Calculations on the reaction CH2NH* → CHNH* + H* on Ru(10-11) with harmonic transition-state theory on r2SCAN+rVV10//rev-vdW-DF2 (remark: the same calculation in rev-vdW-DF2 missed its lab check on barriers) yield a log10(k1/s⁻¹), forward step, T = 200 °C of 12.7, a log10(k1/s⁻¹), forward step, T = 300 °C of 12.8, a log10(k1/s⁻¹), forward step, T = 400 °C of 12.9, a log10 of the reverse rate coefficient in s⁻¹ per surface site at 300 °C, for unit coverages of the reacting species of 6.9 and a log10 γ at 300 °C, γ = reaction probability per gas-surface collision of 0.0.